Simulation summary

compound; space group; system; functional; remark; result; expt.
Rb2AuCl; R3m; -; PET-OMat-S (machine-learned potential); -; bulk modulus 11 GPa; -
AsAuSr; P6_3/mmc; -; DFT (PBEsol); -; volume 24.0 Å³ per atom; -
HfTe; P6_3mc; -; r2SCAN meta-GGA; -; formation energy -0.25 eV per atom; -
S2Zr; Pbca; -; DFT (PBEsol); doubtful; static dielectric constant 27.1; S2Zr (P-3m1): static permittivity 34.5 (in the basal plane, infrared reflectivity)
GeMg4Mn4Si3; I4mm; +1.5% uniaxial strain along [110]; PET-OMat-S (machine-learned potential); not the ground state; lowest optical phonon at the zone centre (negative if imaginary) 113.3 cm⁻¹; -
Cs3CuF6; P-1; at 4 GPa; HLE17; -; magnetic moment 0.20 μB per atom; -
CdGeLi2Se2Te2; Fmm2; +2% biaxial strain in the (010) plane; HSE06 hybrid DFT; without LO-TO splitting; highest zone-center phonon 331 cm⁻¹; -
Cl4OOsTl; C2/m; +2% biaxial strain in the (100) plane; rVV10; -; "density of states within about 0.2 eV of the Fermi level 0.608 states/eV per atom; energy relative to the unstrained cell 8.376 meV/atom; mean in-plane stress, positive in tension 2.843 GPa"; -
MnPd5; P-62m; -; r2SCAN+rVV10; not the ground state; magnetic moment 0.93 μB per atom; -
N2ScY; Pmmn; -0.75% biaxial strain in the (001) plane; DFT (PBEsol); without LO-TO splitting; highest zone-center phonon 579 cm⁻¹; -
AuBaScTe3; Cmcm; -; r2SCAN meta-GGA; -; volume 30.7 Å³ per atom; -
Ca2GeSe3; P-3m1; on the lattice of Ca2SnSe3; HSE06 hybrid DFT; -; calculated smallest direct gap 2.217 eV; -